Q: What does r²SCAN+D4 give for GeS2Br6F6 (Pa-3)?
A: The density is 2.87 g/cm^3 and the decomposition energy (negative if stable) is 29 meV per atom.

Task: estimate the r²SCAN+U+rVV10 result for ordered W0.6Mo0.4Cl3 (R-3).
Answer: density 4.40 g/cm^3 and decomposition energy (negative if stable) 0 meV per atom